Within DFT (PBE), Al2 Hg1 Te4 [I-4] is found to have a volume of 34 Å³ per atom.